Computed values

Calculations on the reaction O-H* + Mo(NtBu)2(NMe2)2 → O-Mo(NtBu)2(NMe2)* + HNMe2 (Mo(NtBu)2(NMe2)2 = bis(tert-butylimido)bis(dimethylamido)molybdenum) at a full inhibitor layer of trimethoxy(propyl)silane (bound by Si(nPr)(OMe)3 + H* → SiC5H13O2* + CH4O; 2.8 per nm²), less one molecule per cell, on amorphous SiO2 with 4.1 OH per nm² (1.45 nm² cell) with optB88-vdW//r2SCAN+rVV10 (remark: not checked against measurements; one patch of a glass that a learned potential made; the slab has a lower form) yield an energy of the transition state with respect to the separated reactants of -0.60 eV, an activation barrier from the adsorbed state of 0.77 eV, an E(adsorbed products) − E(separated reactants) of -1.19 eV and a reaction energy including product desorption, relative to the separated reactants of -0.03 eV.
Calculations on the reaction O-H* + MoCl5 → O-MoCl4* + HCl at a full inhibitor layer of 3-hexyne (bound by hexyne + H* → C6H11*; 2.5 per nm²), less one molecule per cell, on a-HfO2 slab with 6.7 surface OH per nm² (in-plane cell area 1.19 nm²) with rev-vdW-DF2//r2SCAN+rVV10 (remark: not checked against measurements; from a constrained structure, not a true saddle; one patch of a glass that a learned potential made; the true top may be higher) yield an energy of the transition state with respect to the separated reactants of -1.20 eV, an activation barrier from the adsorbed state of -0.08 eV and a shift of the transition-state energy by the inhibitor, inhibited less uninhibited surface, each at its best site of 0.43 eV.
Calculations on the reaction Mo(CO)6 → Mo(CO)5* + CO at a full inhibitor layer of acetic acid (bound by AcOH + NH2* → C2H3O2* + NH3; 4.3 per nm²), less one molecule per cell, on amorphous Si3N4 with 4.3 NH2 and 4.3 NH per nm² (1.16 nm² cell) with rev-vdW-DF2//r2SCAN+rVV10 (remark: not checked against measurements; its edge-sharing tetrahedra may be unusually reactive; one patch of a glass that a learned potential made; the slab has a lower form) yield an energy of the transition state with respect to the separated reactants of 0.80 eV, an activation barrier from the adsorbed state of 1.26 eV, a shift of the transition-state energy by the inhibitor, inhibited less uninhibited surface, each at its best site of 0.14 eV, an E(adsorbed products) − E(separated reactants) of 0.45 eV and a reaction energy including product desorption, relative to the separated reactants of 0.58 eV.
With r2SCAN+rVV10, we obtain for the reaction Hf(NMe2)4 → Hf(NMe2)3* + NMe2* (Hf(NMe2)4 = tetrakis(dimethylamido)hafnium) at a full inhibitor layer of benzotriazole (bound by benzotriazole → C6H5N3*; 1.9 per nm²) on pristine Ru(0001) (in-plane cell area 1.57 nm²) (remark: not checked against measurements; an unconfirmed saddle) an energy of the transition state with respect to the separated reactants of -0.79 eV, an activation barrier from the adsorbed state of 0.61 eV and a shift of the transition-state energy by the inhibitor, inhibited less uninhibited surface, each at its best site of 2.40 eV.
With optB88-vdW//r2SCAN+rVV10, we obtain for the reaction AlMe2(OiPr) → AlC4H10O* + CH3* (AlMe2(OiPr) = isopropoxodimethylaluminium) at a full inhibitor layer of acetylacetone (enol) (bound by Hacac → C5H7O2* + ½ H2; 2.7 per nm²) on pristine W(110) (in-plane cell area 1.48 nm²) (remark: not checked against measurements; from a constrained structure, not a true saddle) an energy of the transition state with respect to the separated reactants of 1.18 eV, an activation barrier from the adsorbed state of 1.88 eV and a shift of the transition-state energy by the inhibitor, inhibited less uninhibited surface, each at its best site of 3.72 eV.
With ωB97M-V//r2SCAN+rVV10, we obtain for the reaction O-H* + MoO2Cl2 → O-MoO2Cl* + HCl at a full inhibitor layer of butyltrihydroxysilane (bound by Si(nBu)(OH)3 + OH* → SiC4H11O3* + H2O; 3.6 per nm²), less one molecule per cell, on amorphous Al2O3 with 7.2 OH per nm² (1.11 nm² cell) (remark: not checked against measurements; an unconfirmed saddle; one patch of a glass that a learned potential made; the slab has a lower form) an energy of the transition state with respect to the separated reactants of -0.92 eV and an activation barrier from the adsorbed state of 0.02 eV.